[optB88-vdW//rev-vdW-DF2] bond cleavage in NHNH* yielding NHN* + H* on ε-TaN(10-11) terminated by N atoms (remark: not checked against measurements): reaction energy with each species adsorbed separately = -0.39 eV
[r2SCAN+rVV10//rev-vdW-DF2] decomposition of surface-bound MoO2Br to surface-bound MoOBr and oxygen adatom on Mo(110) (remark: this method puts whole depositions too far uphill): reaction energy with each species adsorbed separately = -0.63 eV
[optB88-vdW//rev-vdW-DF2] *SiF3I → *SiF3 + *I on t-MoSi2(112) (tetragonal phase, Si-terminated) (remark: not checked against measurements): reaction energy with each species adsorbed separately = -1.41 eV
[RPBE//rev-vdW-DF2] surface reaction AlBrI2* → AlBrI* + I* on the Al-terminated γ-TiAl(110) surface (remark: this method puts whole depositions too far uphill): reaction energy with each species adsorbed separately = -0.11 eV
[RPBE//r2SCAN+rVV10] bare Ru(0001) facet, reaction Co(C5H5)(CO)* → Co(C5H5)* + CO* (further dissociation; following CoCp(CO)2 → Co(C5H5)(CO)* + CO*; the grafted Co is bonded to three Ru of the surface), 1.01 nm² cell (remark: not checked against measurements): net energy change on reaction, ΔE = 0.21 eV
[r2SCAN+rVV10//rev-vdW-DF2] surface step BH2OC(CF3)(CHC(CF3)(O))* → BHOC(CF3)(CHC(CF3)(O))* + H* on the Rh(211) surface (remark: not checked against measurements; the slab's lower magnetic state isn't used): reaction energy with each species adsorbed separately = -0.30 eV
[rev-vdW-DF2//r2SCAN+rVV10] pristine (100) surface of TiN, reaction [C2F3O2]* + MoO2Cl2 → Cl* + [C2F3O2]MoO2Cl* at a full inhibitor layer of CF3COOH (bound by CF3COOH → C2O2F3* + ½ H2; 5.6 per nm²), less one molecule per cell,, 1.78 nm² cell (remark: not checked against measurements): reaction energy from the separated reactants to the adsorbed products = 0.92 eV
[rev-vdW-DF2] SiHF3* dissociation to SiHF2* + F* on Ni-terminated δ-Ni2Si(100) (cell axes ordered b < a < c) (remark: not checked against measurements): reaction energy with each species adsorbed separately = 0.21 eV